Computed values

## Zr₈C₄O (#115)
r²SCAN results
surface energy of the lowest termination of the easiest face: 1.63 J/m²
work function of the lowest termination of the easiest face: 3.03 eV

## ZnTi₂N (#63)
r²SCAN results
surface energy of the lowest termination of the easiest face: 1.76 J/m²

## Sn₃Au₈Sr₃ (#58)
r²SCAN results
surface energy of the lowest termination of the easiest face: 0.65 J/m²
work function of the lowest termination of the easiest face: 3.47 eV

## NbBa₂O₄ (#139)
r²SCAN results
surface energy of the lowest termination of the easiest face: 0.49 J/m²
work function of the lowest termination of the easiest face: 2.23 eV

## Pt₂BiTe₃ (#164)
r2SCAN+rVV10 results
surface energy of the lowest termination of the easiest face: 0.39 J/m²
work function of the lowest termination of the easiest face: 4.47 eV

## zirconium monosulfide (#129)
r²SCAN results
surface energy of the lowest termination of the easiest face: 0.35 J/m²
work function of the lowest termination of the easiest face: 3.34 eV

## niobium tetratelluride (#124)
r2SCAN+rVV10 results
surface energy of the lowest termination of the easiest face: 0.27 J/m²
work function of the lowest termination of the easiest face: 4.86 eV

## tetragonal barium tungsten oxide
r2SCAN+rVV10 results
surface energy of the lowest termination of the easiest face: 0.57 J/m²

## Ta₂Te (#129)
r²SCAN results
surface energy of the lowest termination of the easiest face: 0.09 J/m²
work function of the lowest termination of the easiest face: 3.74 eV

## Zn₃Zr₃N (#227)
r²SCAN results
surface energy of the lowest termination of the easiest face: 1.68 J/m²
work function of the lowest termination of the easiest face: 3.97 eV

## Sc4AgZn3 (R-3m)
r²SCAN results
surface energy of the lowest termination of the easiest face: 1.33 J/m²
work function of the lowest termination of the easiest face: 2.75 eV

## Sn₄Zr₃Er₂ (#14)
r²SCAN results
surface energy of the lowest termination of the easiest face: 1.15 J/m²
work function of the lowest termination of the easiest face: 3.56 eV